First-principles data

HSEsol, of the electrons alone, at long wavelengths run on antifluorite rubidium telluride finished: Δn = 0.000, refractive index (RI) = 1.790
HSEsol, of the electrons alone, at long wavelengths run on CdMg₂Se₃ (Cc) finished: Δn = 0.006, refractive index (RI) = 2.190